Simulation summary

## Al (space group Fm-3m), randomly placed I atoms on Al sites, 2.9 per 100 lattice sites, atoms at rest, averaged over directions
r2SCAN + Kubo-Greenwood on PBEsol geometries results
remark: many defects may have changed form on relaxing; a cell changed shape, which a film might not allow
residual resistivity: 11.3 μΩ cm
residual resistivity per defect concentration: 3.9 μΩ cm per % of sites

## ZrN (space group Fm-3m), randomly placed Si atoms on Zr sites, 5.8 per 100 lattice sites, or 12% of the Zr sites, atoms at rest, averaged over directions
r2SCAN + Kubo-Greenwood on PBEsol geometries results
residual resistivity: 70.2 μΩ cm
residual resistivity per defect concentration: 12 μΩ cm per % of sites